| compound | space group | functional | result |
|---|---|---|---|
| monoclinic La₃Co₂Sn₄ | No. 12 | r²SCAN | elastic modulus c11 93.8 GPa; elastic modulus c12 60.5 GPa; elastic modulus c13 32.1 GPa; elastic modulus c22 135 GPa; elastic modulus c23 27.6 GPa; elastic modulus c33 137 GPa |
| Ba2BiTe4 | C2/m | r2SCAN+rVV10 | ε″ (interband, 3 eV) 7.0; ε″ (interband, 5 eV) 7.2 |
| orthorhombic BaSr₂F₈ | No. 71 | r²SCAN | modulus of rigidity (G) 26.0 GPa; Young modulus 68.8 GPa; Poisson's ratio 0.32; ρ_calc 4.75 g/cm3; bulk modulus 64.1 GPa; Ranganathan–Ostoja-Starzewski anisotropy index 1.6 |
| h-indium manganite | No. 185 | r2SCAN+U | E_form -1.98 eV per atom |